formula	symmetry	method	remark	energy of mixing ΔE_mix (reference states: SrS3 and SrO3, both in space group Aea2) [meV per atom]
monoclinic Sr2SO5	C2	DFT (PBEsol)	doubtful: the cell and its end members may not have kept one structure	-283.0
orthorhombic SrS2O	Aea2	hybrid DFT (HSE06)	doubtful: it includes the strain energy of another functional's geometry	76.01